Q: What does rev-vdW-DF2 on r²SCAN+rVV10 geometries give for single Mg adatom on a free-standing pristine GaS monolayer (remark: the same calculation in r2SCAN+rVV10 missed its lab check; the highest hop lies on one face, not in the crossing)?
A: The energy at the penetration transition state, referenced to the free atom is 1.28 eV.

Q: What does rev-vdW-DF2 give for the reaction Al(CH3)2Cl* → Al(CH3)2* + Cl* on Al/Ni-terminated NiAl(110) precovered with 22.4 Ni per nm² (0.94 nm² cell) (remark: the surface itself rearranges; the layer rearranges into a higher form than its reference, and a lower one may exist)?
A: The Al–Cl distance in the transition state, breaking bond is 2.62 angstrom, the magnitude of the imaginary frequency at the transition state in the rigid-slab approximation is 79 1/cm, the net Bader charge on the adsorbate in the activated complex is 0.37 e and the ZPE difference between transition state and initial state is 0.00 eV.